compound	system	functional	remark	result
short-circuited W(110)/ZrO2(001)/W(110) capacitor with a polar Pca2_1 film	8 cation planes thick, bcc W strained to fit the film, abrupt single-domain model, polarization counted from cubic fluorite, with 1/2 H added for each outermost cation at its top interface	PBEsol on r²SCAN+rVV10 geometries	not checked against measurements	up-minus-down polarization difference in n-type SBH, averaged over both electrodes -0.08 eV; energy per unit area for upward polarization relative to downward -0.09 J/m^2
shorted capacitor of wurtzite Al0.67Sc0.33N (0001) on Pt(111) and under Nb-ended NbN(111)	8 cation planes thick, ordered alloy with zigzag chains of the rarer cation, fcc Pt and rock-salt NbN strained to fit the film, abrupt single-domain model	LDA on r²SCAN+rVV10 geometries	not checked against measurements; the top electrode is strained by up to 5.0%; a band edge is near the Fermi level in r2SCAN+rVV10, so carriers may spill into the film	up-minus-down polarization difference in n-type SBH, averaged over both electrodes -0.77 eV
(001)-oriented polar orthorhombic ZrO2 (space group Pca2_1) between short-circuited titanium-terminated TiN(111) electrodes	8 cation planes thick, rock-salt TiN strained to fit the film, abrupt single-domain model, polarization counted from cubic fluorite, with 1/2 F added for each outermost cation at its top interface	r²SCAN+rVV10	not checked against measurements; a band edge is near the Fermi level in r2SCAN+rVV10, so carriers may spill into the film; electrons in the film probably pin an interface's barrier	up-minus-down polarization difference in n-type SBH, averaged over both electrodes 0.35 eV
a shorted capacitor of polar (Pca21) Hf0.5Zr0.5O2 (001) between Mo(110) electrodes	8 cation planes thick, ordered alloy, bcc Mo strained to fit the film, abrupt single-domain model, polarization counted from cubic fluorite, with 1 O added for each outermost cation at its top interface	PBEsol on r²SCAN+rVV10 geometries	not checked against measurements	up-minus-down polarization difference in n-type SBH, averaged over both electrodes -0.08 eV
(001)-oriented polar orthorhombic Hf0.5Zr0.5O2 (space group Pca2_1) between short-circuited oxygen-terminated RuO2(100) electrodes	8 cation planes thick, ordered alloy, rutile RuO2 strained to fit the film, abrupt single-domain model, polarization counted from cubic fluorite, with 1/2 O removed and 1/2 F added for each outermost cation at its top interface	r²SCAN+rVV10	not checked against measurements; an electrode reconstructed; sensitive to spin	up-minus-down polarization difference in n-type SBH, averaged over both electrodes 0.32 eV
wurtzite AlN(0001) capacitor with short-circuited Pt(111) electrodes	8 cation planes thick, fcc Pt strained to fit the film, abrupt single-domain model, with 1 N added for each outermost cation at its top interface	PBEsol on r²SCAN+rVV10 geometries	not checked against measurements; an electrode reconstructed	up-minus-down polarization difference in n-type SBH, averaged over both electrodes -0.85 eV; energy per unit area for upward polarization relative to downward -0.66 J/m^2
short-circuited VN(001)/BaTiO3(001)/VN(001) heterostructure with BaTiO3 in the tetragonal P4mm phase	16 cation planes, TiO2 at the bottom and BaO at the top, NaCl-type VN electrodes coherently strained to the film, abrupt single-domain	RPBE on r²SCAN+rVV10 geometries	not checked against measurements; carriers spilled into the film in r2SCAN+rVV10, so barriers and fields reflect a pinned band edge, not the interface	up-minus-down polarization difference in n-type SBH, averaged over both electrodes 0.14 eV
short-circuited Ru(0001)/HfO2(111)/Ru(0001) capacitor with a polar Pca2_1 film	6 cation planes thick, hcp Ru strained to fit the film, abrupt single-domain model, polarization counted from cubic fluorite, with 1/2 N added for each outermost cation at its top interface	RPBE on r²SCAN+rVV10 geometries	not checked against measurements	up-minus-down polarization difference in n-type SBH, averaged over both electrodes -0.05 eV; energy per unit area for upward polarization relative to downward -0.36 J/m^2
ferroelectric orthorhombic (Pca2_1) Hf0.5Zr0.5O2(111) sandwiched between short-circuited Pt(111) electrodes	6 cation planes thick, ordered alloy, fcc Pt strained to fit the film, abrupt single-domain model, polarization counted from cubic fluorite, with 1 O removed for each outermost cation at its top interface	RPBE on r²SCAN+rVV10 geometries	not checked against measurements; an electrode reconstructed	up-minus-down polarization difference in n-type SBH, averaged over both electrodes -0.28 eV; energy per unit area for upward polarization relative to downward 0.53 J/m^2
wurtzite Al0.67Sc0.33N(0001) capacitor with short-circuited W(110) electrodes	8 cation planes thick, ordered alloy with zigzag chains of the rarer cation, bcc W strained to fit the film, abrupt single-domain model, with 1/3 N removed for each outermost cation at its top interface	LDA on r²SCAN+rVV10 geometries	not checked against measurements	up-minus-down polarization difference in n-type SBH, averaged over both electrodes -0.15 eV; energy per unit area for upward polarization relative to downward 0.50 J/m^2
a shorted capacitor of polar (Pca21) Hf0.5Zr0.5O2 (111) between Rh(111) electrodes	6 cation planes thick, ordered alloy, fcc Rh strained to fit the film, abrupt single-domain model, polarization counted from cubic fluorite, with 1/2 H added for each outermost cation at its top interface	PBEsol on r²SCAN+rVV10 geometries	not checked against measurements	up-minus-down polarization difference in n-type SBH, averaged over both electrodes -0.05 eV; energy per unit area for upward polarization relative to downward -0.20 J/m^2
a shorted capacitor of wurtzite Al0.67Sc0.33N (0001) between Mo(110) electrodes	8 cation planes thick, ordered alloy with zigzag chains of the rarer cation, bcc Mo strained to fit the film, abrupt single-domain model, with W in place of the metal of the electrode's first plane at its top interface	LDA on r²SCAN+rVV10 geometries	not checked against measurements	up-minus-down polarization difference in n-type SBH, averaged over both electrodes 0.07 eV; energy per unit area for upward polarization relative to downward -0.22 J/m^2
shorted capacitor of polar (Pca21) Hf0.5Zr0.5O2 (001) on Ti-ended TiN(111) and under RuAl(110)	8 cation planes thick, ordered alloy, rock-salt TiN and CsCl-type RuAl strained to fit the film, abrupt single-domain model, polarization counted from cubic fluorite	r²SCAN+rVV10	not checked against measurements	up-minus-down polarization difference in n-type SBH, averaged over both electrodes 0.49 eV; energy per unit area for upward polarization relative to downward -0.84 J/m^2; top-electrode voltage needed to cancel the built-in energy bias between the two polarities, to first order 0.80 V
NiAl(001)/PbTiO3(001)/NiAl(001) capacitor (P4mm film, Ni-terminated electrodes) under short-circuit boundary conditions	16 cation planes, lower termination TiO2, upper termination PbO, CsCl-structured NiAl electrodes epitaxially strained to the film, no intermixing, single domain	RPBE on r²SCAN+rVV10 geometries	not checked against measurements; carriers spilled into the film in r2SCAN+rVV10, so barriers and fields reflect a pinned band edge, not the interface	up-minus-down polarization difference in n-type SBH, averaged over both electrodes 0.42 eV
a shorted capacitor of wurtzite Al0.67Sc0.33N (0001) between Ti-ended TiN(111) electrodes	8 cation planes thick, ordered alloy with zigzag chains of the rarer cation, rock-salt TiN strained to fit the film, single domain, with Y in place of all the outermost cations at its top interface	PBEsol on r²SCAN+rVV10 geometries	not checked against measurements; the electrode is strained by up to 5.6%; an interface reacted; carriers spilled into the film in r2SCAN+rVV10, so barriers and fields reflect a pinned band edge, not the interface	up-minus-down polarization difference in n-type SBH, averaged over both electrodes 0.24 eV
(001)-oriented polar orthorhombic Hf0.5Zr0.5O2 (space group Pca2_1) between short-circuited titanium-terminated TiN(111) electrodes	8 cation planes thick, ordered alloy, rock-salt TiN strained to fit the film, abrupt single-domain model, polarization counted from cubic fluorite, with Sc in place of all the outermost cations and 1/2 O removed for each outermost cation at its top interface	RPBE on r²SCAN+rVV10 geometries	not checked against measurements; electrons in the film probably pin an interface's barrier	up-minus-down polarization difference in n-type SBH, averaged over both electrodes -0.54 eV